Simulation summary

PtLaO3 in Pbcm, orthorhombic, (110) surface plane, outermost layer 2 O, subsurface La, from the bulk band edges by r²SCAN -> ionization potential 4.15 eV